First-principles data

compound & symmetry & case & functional & remark & result \\
\hline
AuInTe2 & I-42d & - & r²SCAN & - & volume 33.4 A^3/atom \\
Ta₈Al & I4/mmm & (001) biaxial strain, ε = +0.5% & PBEsol & - & density of electronic states g(E) within roughly 0.2 eV on either side of the Fermi level 1.058 states/eV per atom; strain energy per atom 0.595 meV/atom; mean in-plane normal stress in the tension-positive convention 0.936 GPa \\
SrCaSn₂O₆ & Imm2 & - & PBEsol & doubtful & direction-averaged hole mass m_h (harmonic mean) 1.901 m_e \\
SrPtCu & P6̄m2 & - & mBEEF & - & volume 22.5 A^3/atom \\
ScPd2Ga & P63/mmc & - & LDA & - & density of electronic states g(E) within roughly 0.2 eV on either side of the Fermi level 0.618 states/eV per atom \\
Ti₂VAg & P4₂/mmc & - & r²SCAN & - & computed energy gap 0.00 eV \\
KCl₂ & C2/m & - & r²SCAN & - & static ε_r 8.0 \\
Cd₃ZnS₃Se & Pm & - & PBEsol & - & m_e* 0.11 m_e \\
MgCu₄In & F4̄3m & - & HSE06 & - & lowest optical-branch frequency at the BZ center (negative for an imaginary mode) 83.84 cm-1 \\
LaPtGe2Sn & I4mm & - & r²SCAN+SOC & - & density of electronic states g(E) within roughly 0.2 eV on either side of the Fermi level 0.270 states/eV per atom \\
LuIn₂AuO₆ & P1̄ & - & HSE06 & - & heat of formation -1.67 eV per atom \\
Fe4Pt5 & I4/mmm & - & PBEsol & - & volume 13.7 A^3/atom \\
Na₂HOBr & P2₁/m & - & HSE06 & - & computed energy gap 4.90 eV \\
Y2CS & P63/mmc & - & HSE06 & - & K_0 112 GPa \\
wurtzite beryllium selenide & P6₃mc & - & HSE06+D3(BJ) & doubtful: it includes the strain energy of another functional's geometry & heat of formation -0.92 eV per atom \\
In₂Ga₄PBi₅ & P3m1 & - & vdW-DF3-opt2 & - & volume 32.2 A^3/atom \\
NbOsSb & F4̄3m & - & RPA@r²SCAN & - & heat of formation -0.32 eV per atom \\
Mg₃Hf₂ZrPd₆ & Immm & - & vdW-DF2 & - & density of electronic states g(E) within roughly 0.4 eV on either side of the Fermi level 0.677 states/eV per atom \\
HfNbC & R3m & - & PBEsol & - & elastic modulus C13 111.1 GPa; elastic modulus C33 305.2 GPa; elastic modulus C44 21.88 GPa; orientationally averaged unscreened plasma frequency 4.562 eV; Drude ħω_p (ab-plane component) 4.288 eV; free-carrier plasma energy in the c direction 5.066 eV \\
Ti5GaAl4 & P4/mmm & - & PBEsol & - & lowest optical-branch frequency at the BZ center (negative for an imaginary mode) 79.50 cm-1; phonon resistivity ρ_ph perpendicular to c at T = 300 K 16.00 μΩ·cm; e-ph resistivity at 300 K (I ∥ c) 36.24 μΩ·cm; EPC constant λ 0.403; electronic mean free path ℓ at 300 K 5.197 nm \\
NbV₂SiC₄ & P3m1 & - & PBEsol & - & density of electronic states g(E) within roughly 0.2 eV on either side of the Fermi level 0.610 states/eV per atom \\
rock-salt AlP & Fm-3m & - & TM & - & volume 15.7 A^3/atom \\
ScAlGe & Cmcm & - & r²SCAN & - & EPC constant λ 0.334; electronic mean free path ℓ at 300 K 11.11 nm \\
VMoNbS₆ & Cm & (001) biaxial strain, ε = +1% & PBEsol+DMFT & - & highest long-lived on-site d-electron moment in the paramagnetic (PM) phase 0.344 μB; largest instantaneous d-electron local moment 1.789 μB; quasiparticle mass renormalization 1.253 \\